Computed values

RhCuAl4 (I422), (100) surface, 6.0 Å film / PBE / mean distance to the nearest neighbour: 2.483 Å / distance between the film's outermost nuclei: 4.855 Å / shortest distance between two atoms: 2.460 Å
CoWP (010) surface (Pnma), thickness t = 5.6 Å / PBE / work function: 4.86 eV
rutile GeO2 (P42/mnm), P substituting for O, 1 in 16 / r²SCAN+rVV10 (remark: doubtful: it includes the strain energy of another functional's geometry) / substitution energy: 7.54 eV
Al₃NAs₂ (I4̄m2) / PBE / energy of formation: -0.48 eV/atom
Ga₃Al₃P₄Sb₂ (Pmm2) / PBEsol (remark: doubtful) / static permittivity: 13.4
4H-SnS₂, nanosheet, 1L / PBE+D3(BJ) / mean distance to the nearest neighbour: 2.581 Å / height between the outermost atoms: 2.967 Å / lattice constant a: 3.658 Å
Ti₅NbN₆ (100) surface (C2/m), thickness t = 9.0 Å / optB88-vdW (remark: doubtful: it includes the strain energy of another functional's geometry) / surface energy: 2.92 J/m2
ordered Hf₀.₅Zr₀.₅O₂ (P2₁/c) / r²SCAN+rVV10 / calculated widest gap near the Fermi level: 4.264 eV / calculated gap between filled and empty levels: 4.264 eV
Zr2TiN3 (P-3m1) / SevenNet-l3i5 (machine-learned potential) / volume: 11.4 Å³/atom
ThGe₂ (110) surface (I4₁/amd), thickness t = 7.1 Å / PBEsol / density of states within about 0.2 eV of the Fermi level: 0.535 states/eV per atom
In₆Ga₆P₉SbAs₂ (Pm) / LDA (remark: doubtful: it includes the strain energy of another functional's geometry) / energy of mixing from In2Ga2P3As and In2Ga2P3Sb in the Pmm2 structure: 2.302 meV/atom
CsRbGa2S4 (C2), neutral Rb-on-Cs antisite, 32-atom cell, from the pure elements / PBE+D3(BJ) (remark: doubtful: it includes the strain energy of another functional's geometry) / defect formation energy: 0.19 eV
wurtzite BeSe / PBE / volume: 17.4 Å³/atom
NbWS₂Se₂ (P6̄m2), vanadium-for-Nb substitution, 1 out of 4 / LDA / density of states within about 0.4 eV of the Fermi level: 0.405 states/eV per atom / net spin moment of the cell: 0.002 μB / largest spin moment on one atom: 0.001 μB
alpha-quartz SiO₂ (0001) surface, thickness t = 9.1 Å / r²SCAN / electron affinity: 4.29 eV; vs observed: SiO2 (amorphous): electron affinity 0.9 eV (298 K)
GaN, (110) film, about 11 Å thick, with In for the outermost Ga / PBEsol / ionization energy: 4.75 eV